DFT results

trigonal Cd2HgS2Te (No. 156), (11-20) face, 8.6 Å thick
functional: SCAN
electron affinity (EA): 4.37 eV

GaN, (10-10) face, 5.5 Å thick
functional: PBE
remark: doubtful: it includes the strain energy of another functional's geometry
surface energy per unit area: 1.69 J m-2

β-Ge3N4 (P63/m), (0001) surface, 6.2 Å film
functional: HSE06@PBE
electron affinity (EA): 4.77 eV

orthorhombic IrPtGe2 (No. 31), (100) face, 7.3 Å thick
functional: LDA
density of states within about 0.4 eV of the Fermi energy: 0.513 states/eV per atom

rhombohedral GeSb2Te4 (No. 160), sheet, 2 monolayers
functional: rVV10
energy of cleavage: 0.50 J m-2

monoclinic Hf3Zr3SiC2N3 (No. 8), (010) face, 10.0 Å thick
functional: r2SCAN
density of states within about 0.2 eV of the Fermi energy: 0.338 states/eV per atom

Ga4Al2SbP2N3 (Pm)
functional: PBEsol
average distance d_avg from P to the 4 nearest atoms: 2.330 Å
average distance d_avg from Sb to the 4 nearest atoms: 2.560 Å

rhombohedral AlNbN2 (No. 166), (11-20) face, 4.3 Å thick
functional: PBEsol
electron work function: 3.97 eV